First-principles data

MS2 gives a two-dimensional crystal of O1 Pb1 a valence band maximum below the vacuum level of 4.85 eV.